First-principles data

1. Al3Ga2PdZn3 (P-62m): r2SCAN (remark: doubtful) density of states within about 0.2 eV of the Fermi energy 0.306 states/eV per atom
2. Au2BeSiTe4 (I-42m): mBEEF density of states within about 0.2 eV of the Fermi energy 0.035 states/eV per atom
3. Pt2Hf (I4/mmm): rVV10 density of states within about 0.2 eV of the Fermi energy 0.559 states/eV per atom, average Fermi velocity 4.193 10⁵ m/s
4. In2Al2NAs3 (Amm2), +6.75% shear strain between [100] and [001]: optB88-vdW (remark: doubtful: the average over energy may be far from the value at the Fermi level itself, and can even change the other way) density of states within about 0.2 eV of the Fermi energy 0.137 states/eV per atom